First-principles data

Compound & Symmetry & System & Method & Remark & Result & measured \\
\hline
carbon-doped oxide (SiCOH) with two CH3 for every three Si (amorphous Si27C18O45H54 model) & - & reaction Si-CH3 + HBr → Si-Br + CH4 of one molecule with one Si-CH3 bond, attack on Si bonded to 3 O and 1 C, cleaving one 1.83 Å bond to C that carries 3 H and 1 Si, at 110°, 110° and 113° to that bond, site chosen for low TS energy & transition-state theory on r2SCAN+rVV10 & not checked against measurements; the glass is a bond-switching model; may be several orders of magnitude too high; no tunnelling or back reaction & lg k at 25 °C (rate constant k in s⁻¹, reactant molecule already beside the bond) -14.1; log₁₀ k_eff (effective rate per bond in s⁻¹, equilibrium with 1 bar gas, 25 °C) -16.2 & - \\
amorphous In-Ga-Zn oxide (In:Ga:Zn = 2:2:1) & - & O atom (bonded to 1 Ga and 2 Zn; 2.78 Å from the defect) at interstitial H (charge +1; as a hydroxyl; nearest metals Zn at 2.4 Å, In at 2.6 Å, In at 2.7 Å, Zn at 2.8 Å and Ga at 2.9 Å) & LAK on r2SCAN geometries & such values missed their lab check; a learned potential made the glass; the sign means little, as η is near 1 & nuclear quadrupole coupling constant C_Q of ¹⁷O -3.94 MHz & - \\
an adlayer of CO on Mo(321) & - & 1.11 nm² cell & RPBE//rev-vdW-DF2 & - & average E_ads at 16.2 adsorbates/nm², negative for exothermic adsorption -0.87 eV & - \\
gas-phase dissociation AlPhCl2 → AlCl2 + Ph & - & - & PBE0-D3(BJ)//ωB97X-D3(BJ) & not checked against measurements & 0 K bond dissociation energy 3.86 eV & - \\
gaseous Al(C2H5)2Cl & - & - & PBE0-D3(BJ) & - & permanent electric dipole moment 2.15 D; HOMO energy level -7.33 eV; calculated E_LUMO − E_HOMO 6.65 eV; E_ZPE 343.1 kJ/mol; standard molar entropy S°_m(298 K) 403 J/(mol K) & - \\
low quartz (silica) & - & Pt incorporated on the Si sublattice, global-minimum configuration found for each charge state & HSE06 & the supercell may bias an open shell's anisotropy; not checked against measurements & P_min (q = 0), lowest principal value of the elastic dipole tensor P_ij (P > 0 for expansion) -2.6 eV; intermediate principal elastic dipole component, charge 0 (sign convention: positive = expansive) 3.9 eV; maximum eigenvalue of the elastic dipole tensor P_ij for q = 0 (positive = expansive) 14.3 eV & - \\
interstitial N at the Σ3 (112)[1-10] symmetric tilt grain boundary in CsCl-type RhAl & - & one solute atom per 0.87 nm² & r2SCAN & not checked against measurements & solute-induced change in the work of separation per solute atom in the Rice-Wang model, lowest-energy site on either fracture surface (negative = embrittling) -0.58 eV; solute-induced change in work of separation, with the solute at its most stable site on either fracture surface -0.11 J m-2; E(solute at its most stable site on either fracture surface) − E(solute on an interstitial site in bulk RhAl) -2.65 eV & - \\
gaseous In(NMe3) & - & name: (trimethylamine)indium & ωB97M-V//ωB97X-D3(BJ) & not checked against measurements; more diffuse functions might bind the anion more; the ion is at best metastable; a dipole-bound anion wouldn't show in this basis & adiabatic electron affinity (EA_a) -0.02 eV & - \\
cubic indium oxide & - & Cl incorporated on the O sublattice, charge state +1, free-carrier scattering neglected, defect concentration 1 × 10²⁰ cm⁻³ & PBEsol (partly with r2SCAN force constants) + T-matrix and Boltzmann transport & the same calculation in r2SCAN missed its lab check on dopants that give free carriers; the defect's scattering is probably a little low & mean defect-induced phonon scattering rate at 0.5 THz 0.021 ns⁻¹; mean defect-induced phonon scattering rate at 1 THz 0.36 ns⁻¹; mean defect-induced phonon scattering rate at 1.5 THz 2.6 ns⁻¹; mean defect-induced phonon scattering rate at 2 THz 21 ns⁻¹; mean defect-induced phonon scattering rate at 3 THz 47 ns⁻¹; mean defect-induced phonon scattering rate at 4 THz 45 ns⁻¹ & - \\
orthorhombic Hf0.5Zr0.5O2 between TiN(111) electrodes & - & Ti atom (bonded to 5 N at 2.07 to 2.14 Å; 2.2 Å from the defect's centre; 2.3 Å into the electrode from the electrode's outer plane that the polarization points away from) at an N vacancy (3.5 Å into the electrode from the electrode's outer plane that the polarization points towards) in a stack & r2SCAN ΔSCF & atoms' shifts narrowly missed their lab check; one small model of the interface; the stack's own moments are left out & Fermi-level-referenced Ti 2p3/2 binding energy (calibrated with one measured line) 454.89 eV; ΔBE of Ti 2p (reference: mean line inside the electrode, defect absent) -0.22 eV & - \\
wurtzite gallium nitride & #186 & Zn incorporated on the Ga sublattice, global-minimum configuration found for each charge state & DD-r2SCAN & not checked against measurements & E(0/-1) - E_VBM 0.61 eV; pressure coefficient of the (0/-1) transition level relative to the valence band maximum -2 meV/GPa; pressure coefficient of the (0/-1) transition level relative to the conduction band, as depth below the CBM 40 meV/GPa & GaN (P63mc): defect level above the valence band = 0.48 eV (for Zn, acceptor, one of five Zn levels) \\
neutral Cu atom interacting with a neutral In atom in vacuum & - & lowest state found, E(AB) − E(A) − E(B) & scalar-relativistic PBE0 & not checked against measurements & V(r = 0.7 Å) 649.4 eV; V(r = 0.8 Å) 397.4 eV; V(r = 0.9 Å) 250.8 eV; V(r = 1 Å) 159.7 eV; V(r = 1.1 Å) 100.9 eV; V(r = 1.2 Å) 63.50 eV & - \\
cobalt disilicide (CoSi2) & #225 & isolated 3.07 nm thick (111) slab, 30 atomic layers thick, terminated on each side by Si 0.77 Å above the next Co plane before relaxation, current in the [10-1] direction at 300 K & PBEsol on rescaled r2SCAN geometries & not checked against measurements & width-normalized ballistic conductance 29.9 G₀/nm; area-normalized ballistic conductance 0.756 ×10¹⁵ S/m²; conductance per unit cross section relative to bulk in the ballistic limit 0.941; CRTA conductivity divided by the bulk value at identical τ 0.765 & - \\
HZO (HfZrO4) & #7 & Al–vacancy complex (Al(Hf)–V(O)), polar orthorhombic phase, Hf and Zr in alternate (001) planes, charge 0, spin 1/2, on the O site with 2 Hf and 2 Zr at a mean 2.19 Å, about C1 symmetry, nucleus: Zr with 6 O at 2.04 to 2.28 Å, 3.45 Å from the atom with the most spin & HSE06 & - & Voronoi spin population of the atom 0.158 electrons; s contribution to the site's PAW-sphere spin magnetisation 0.009 electrons; l = 1 component of the spin population in the atom's PAW sphere 0.004 electrons; integrated d spin density inside the atomic PAW sphere 0.067 electrons; f-orbital spin population in the atom's PAW sphere 0.001 electrons & - \\
neutral C atom interacting with a neutral As atom in vacuum & - & lowest electronic state found, classical scattering, repulsive part of the potential, vs. center-of-mass energy & scalar-relativistic LDA & not checked against measurements & σ_MT(E = 100 eV) 2.24 Å²; σ_MT(E = 300 eV) 1.23 Å²; σ_MT(E = 1000 eV) 0.572 Å²; σ_MT(E = 3000 eV) 0.241 Å² & - \\
amorphous In-Zn oxide (In:Zn = 1:1) & - & O atom (bonded to 2 In and 2 Zn; 3.83 Å from the defect) at interstitial H (charge -1; as H on metal; nearest metals Zn at 1.7 Å, In at 1.8 Å, In at 3.1 Å, Zn at 3.1 Å and In at 3.3 Å) & r2SCAN & not checked against measurements; a learned potential made the glass; usually not the lowest form at this charge; includes a lasting rearrangement of the glass; without the cell's charged background, about 0.2 eV higher per unit of positive charge; with the core hole its sign may differ & initial-state O 1s core-level binding energy shift relative to the O average in the defect-free film -0.07 eV; initial-state O 1s core-level binding energy shift relative to the same atom in the defect-free structure -0.01 eV & - \\
reaction Ir(cyclo[CH2CHCHCHCHCH])(EtCp)* → Ir(EtCp)* + cyclo[CH2CHCHCHCHCH]* on Ir(211) & - & - & harmonic transition-state theory on r2SCAN+rVV10//rev-vdW-DF2 & the same calculation in rev-vdW-DF2 missed its lab check on barriers; close to its periodic image, so may depend on the cell's size; an earlier saddle may be higher & log10 of the forward rate coefficient in s⁻¹ at 200 °C 11.7; log10 of the forward rate coefficient in s⁻¹ at 300 °C 11.9; log10 of the forward rate coefficient in s⁻¹ at 400 °C 12.0; log10 of the reverse rate constant in s⁻¹ at 300 °C, per site at unit coverages 5.1 & - \\
unpassivated silicon (100) in the p(2×2) tilted-dimer structure & - & O atom (in C6H15O3Si; bonded to C and Si, and to Si of the surface) of reacted Si(OEt)4 (split into C6H15O3Si (on Si) and C2H5O (on Si)), surface coverage 0.85 nm⁻² & PBEsol ΔSCF on r2SCAN+rVV10 geometries & not checked against measurements; other products may be lower & O 1s core-level shift relative to O bonded to C and Si in gas-phase TEOS 1.42 eV & - \\
individual Ru ad-atom on Ru(0001) whose topmost layer has one in four atoms replaced by Au & - & - & PBEsol & not checked against measurements; the added element's arrangement is assumed & E_a for hopping along the fast-diffusion direction 1.675 eV & - \\
gallium arsenide (GaAs) & #216 & (111)[11-2] shear with a fixed superimposed hydrostatic pressure of 4 GPa, other stresses relaxed to their hydrostatic values, stress and strain in excess of the hydrostatic preload & r2SCAN & - & minimum Ga–As distance at maximum stress among atoms that are neighbors in the unstrained crystal 2.41 Å; largest separation of initially neighbouring gallium and arsenic atoms at the highest stress reached 2.47 Å & - \\
cerium-doped ZrO2 in the polar Pca2_1 phase, Ce on 6.25% of cation sites & - & Zr30Ce2O64 SQS (one configuration), (001) film strained biaxially by -3%, collective polarization reversal, o-t-o path & r2SCAN+rVV10 & this method missed its lab check; real films switch at far lower fields & E_c,int from the path's maximum slope, forward direction 9.7 MV/cm; intrinsic coercive field from the maximum slope of the switching path, backward 9.4 MV/cm & - \\
reaction RuH2(PF3)4(g) + SiH3CH3(g) → RuSi(s) + 4 PF3(g) + 2 H2(g) + CH4(g) & - & - & CCSD(T) with measured sublimation enthalpies and rev-vdW-DF2's formation energy of the solid & - & 298 K reaction enthalpy 0.63 eV & - \\
rutile TiO2 with 2 Dy for Ti and 1 O vacancy in 12 formula units & - & lowest arrangement found, stress-free, space group P1, the ideal rutile cell's axes a ≤ b & PBEsol on r2SCAN+rVV10 geometries & not checked against measurements; the rutile cell is partly reconstructed; the rutile cell can't hold a distortion that may lower it & ⟨Z*_aa⟩ of O -2.69 e; average Z*_bb(O) -2.71 e; mean Born effective charge Z*_cc of O -3.12 e & - \\
scission of CH2C(O)CHC(CH2)O* into CH2CCHC(CH2)O* and O* on the (011) face of PtSi terminated by Si (axes b < a < c) & - & - & RPBE//rev-vdW-DF2 & not checked against measurements; the surface itself rearranges & reaction energy with each species adsorbed separately 0.00 eV & - \\